{"formula": "KLiTe2", "sg": "Pnma", "xc": "HSE06", "calculated E_g (direct) [eV]": 1.40, "calculated E_gap with SO coupling [eV]": 1.33}
{"formula": "Sn7SiO16", "sg": "Immm", "xc": "r²SCAN", "formation energy per atom [eV per atom]": -1.94}
{"formula": "ScHf6N", "sg": "C2/c", "case": "dilute solid solution of gold", "xc": "r²SCAN", "solution energy of Au [eV]": -0.50, "E_sol(Au) at the solubility limit [eV]": 1.64, "ΔV per Au atom [Å3]": -8.1}
{"formula": "Ag18In9Al8BO36", "sg": "P-3m1", "xc": "r²SCANh", "calculated band gap [eV]": 1.84}